First-principles data

| Compound | Symmetry | Functional | Result |
|---|---|---|---|
| Ca₂Tb₃Si₃ | P6₃/mcm | r2SCAN meta-GGA | enthalpy of formation -0.67 eV/atom |
| CaZn₂Sn₂ | I4/mmm | r2SCAN meta-GGA | theoretical density 5.83 g/cc; energy above the convex hull of competing phases 82 meV/atom; cohesive energy 2.60 eV/atom; DOS(EF) 0.19 per eV per atom |
| FeSbS | P2₁/c | HSE06 hybrid DFT | theoretical energy band gap 1.32 eV |
| Mn₄Ni₄PtZn | R3̄m | r2SCAN meta-GGA | magnetic moment 1.94 Bohr magnetons per atom |
| Y3BiO4I4 | P4mm | r2SCAN+rVV10 | bulk elastic modulus 37 GPa |
| IrPtSi | F4̄3m | DFT (PBE) | enthalpy of formation -0.67 eV/atom |
| Li2CeCl6 | P-31m | r2SCAN+rVV10 | cell volume per atom 23.9 Å³ per atom |
| Y2Zr5O13 | P1 | DFT (PBE) | magnetic moment 0.00 Bohr magnetons per atom |